According to GGA-PBEsol, Pb3Sn3STe5 [Cm] (under biaxial strain of -1.6% in the (001) plane) has a strain energy of 5.121 meV atom⁻¹ and a mean biaxial stress (tension positive) of -1.690 GPa. According to r²SCAN, Al4PbBaS8 [P422] (under biaxial strain of +3% in the (100) plane) has a strain energy of 11.80 meV atom⁻¹ and a mean biaxial stress (tension positive) of 2.519 GPa. At the SevenNet-l3i5 (machine-learned potential) level, Ti2N2S [Cmc2_1] (uniaxial strain ε = -1% along [001]) shows a strain energy of 0.257 meV atom⁻¹ and a uniaxial normal stress (compression negative) of -0.446 GPa. According to r²SCAN, Zn7Ta [Fm-3m] (uniaxial strain ε = +1.5% along [111]) (remark: doubtful) has a strain energy of 1.495 meV atom⁻¹.